IrLi [No. 187] | DFT-PBEsol | resistivity times mean free path, ρλ (along c) 865.3 10⁻¹⁶ Ω m²
NbMo [No. 123], fixed MoNi cell | DFT-PBE | resistivity times mean free path, ρλ (along c) 3.082 10⁻¹⁶ Ω m²
Cu2SnPd [P-6m2], on the lattice of Cu2SnBi | DFT-PBE | resistivity times mean free path, ρλ (along c) 11.50 10⁻¹⁶ Ω m²
hcp Mg, pressurized to 0.5 GPa | RPBE | resistivity times mean free path, ρλ (along c) 9.178 10⁻¹⁶ Ω m²
ZrTe2 [No. 164], fixed TiTe2 cell | PBE+D3(BJ) (remark: doubtful) | resistivity times mean free path, ρλ (along c) 44.90 10⁻¹⁶ Ω m²
Ga3N2As [No. 156] | DFT-PBE | resistivity times mean free path, ρλ (along c) 90.24 10⁻¹⁶ Ω m²
RhRu4 [No. 139] | DFT-PBE | resistivity times mean free path, ρλ (along c) 6.290 10⁻¹⁶ Ω m²
Ni2In3 [P-3m1], at 6 GPa | DFT-PBEsol | resistivity times mean free path, ρλ (along c) 17.79 10⁻¹⁶ Ω m²
ZrWN [P4/nmm] | DFT-PBEsol | resistivity times mean free path, ρλ (along c) 14.42 10⁻¹⁶ Ω m²
WVTaC2 [No. 160], fixed HfVWC2 cell | DFT-PBEsol | resistivity times mean free path, ρλ (along c) 6.747 10⁻¹⁶ Ω m²
hcp Ag | DFT-PBE | resistivity times mean free path, ρλ (along c) 8.973 10⁻¹⁶ Ω m²
Cu2CaP2 [No. 139] | DFT-PBEsol | resistivity times mean free path, ρλ (along c) 16.80 10⁻¹⁶ Ω m²